Computed values

## RuSi4P4 in P1
DFT (r2SCAN) results
volumetric mass density: 3.70 g/cc
energy above the convex hull of competing phases: -76 meV atom⁻¹
cohesive energy of the solid: 4.69 eV per atom

## (1 1 0) indium(III) telluride surface in Cc
r2SCAN+rVV10 results
surface energy: 0.48 J/m2

## Fe$_{2}$Ni$_{3}$ in C2/m
DFT (r2SCAN) results
imaginary part of the interband dielectric function averaged over 800–2500 nm: 28.0
spectrally averaged (700–1350 nm) volume-normalised absorption of a small nanosphere in water: 4.6 μm² per μm³
spectrally averaged (400–700 nm) volume-normalised absorption of a small nanosphere in water: 12.7 μm² per μm³

## lead metagermanate in R$\bar{3}$
DFT (r2SCAN) results
volumetric mass density: 6.35 g/cc
energy above the convex hull of competing phases: -20 meV atom⁻¹
cohesive energy of the solid: 4.69 eV per atom
experiment: PbGeO3 (phase not stated): density = 6.54 g/cm³ (single crystal)

## Ca$_{2}$Ni$_{2}$Zn in Immm
phonons alone in r2SCAN, at 300 K results
electron λ$_{mfp}$ (300 K, r2SCAN, any SOC correction applied): 8.4 nm
phonon-limited electrical resistivity at 300 K (r2SCAN, including any spin-orbit correction): 16.95 uOhm cm

## ClCuO$_{2}$Sr$_{2}$ in R$\bar{3}$m, element: Cu
r2SCAN, harmonic results
lowest Γ-point optical phonon frequency (r2SCAN, negative if imaginary): 59 1/cm
r2SCAN frequency of the highest-lying Γ phonon before the LO-TO correction: 648 1/cm
softest cell-doubling zone-boundary phonon in r2SCAN (imaginary frequencies given as negative): 34 1/cm
max. imag. phonon freq. (r2SCAN, listed as negative, 0 if none): 0 1/cm
upper limit of the r2SCAN phonon spectrum: 694 1/cm
first moment of the normalized r2SCAN phonon density of states: 229 1/cm

## niobium arsenide in Pnma
DFT (r2SCAN) results
electrical resistivity of a square nanowire 8 nm wide at 300 K (r2SCAN, with any SOC correction): 66.3 uOhm cm
Drude transport lifetime τ$_{tr}$ at T = 300 K: 10.5 fs
ρ$_{ph}$(77 K) from Ziman's formula (r2SCAN, with any SOC correction): 8.40 uOhm cm
ħω_p (r²SCAN): 2.88 eV
phonon-limited TCR at 300 K (r2SCAN, including any SOC correction): 0.366 % per K
maximum-to-minimum directional resistivity ratio from r2SCAN with any spin-orbit coupling correction: 1.60

## chalcopyrite BeP$_{2}$Sn
PBEsol, with HSE06's band energies results
acoustic scattering fraction of the p-type resistivity ρ$_{ac}$/ρ (nearest 5%): 10 %
hole transport lifetime τ$_{tr}$: 100 fs
hole mobility parallel to the c axis of a uniaxial crystal: 380 cm²/(V s)
μ$_{h}$ (best axis, full matrix elements): 460 cm²/(V s)
thermopower magnitude at a hole density of 10¹⁸ cm⁻³ from the same model: 380 μV K⁻¹
valence-band DOS mass m*$_{DOS}$ based on HSE06 band energies: 0.46 m_0